First-principles data

| crystal | symmetry | functional | remark | result |
|---|---|---|---|---|
| AlPtTi | P63/mmc, no. 194 | PET-MAD-S 1.6 (machine-learned potential) | without LO-TO splitting | top zone-centre optical mode 335 cm^-1 |
| MnPd2Pt | P4/mmm | HISS | - | magnetic moment 1.36 μB/atom |